Computed values

monoclinic Ag6 Al2 Cu3 Sn4 (C2/m) by r2SCAN+D3(BJ) → density of states N(E) averaged over approximately EF ± 0.4 eV 0.342 states/eV per atom
orthorhombic Ba1 Pb3 Pd1 (Fmm2) by rMS-RPBEl → density of states N(E) averaged over approximately EF ± 0.4 eV 0.385 states/eV per atom
hexagonal Pd1 S2 V1 (P-6m2), neutral sulfur vacancy (Vac_{S}), 36 atoms per supercell by r²SCAN → density of states N(E) averaged over approximately EF ± 0.4 eV 0.611 states/eV per atom
tetragonal N4 Ta3 Ti5 (P4mm), chlorine atom occupying a nitrogen lattice site (ClN) (site 4 of 4), 1 out of 16 by PBEsol → density of states N(E) averaged over approximately EF ± 0.4 eV 0.738 states/eV per atom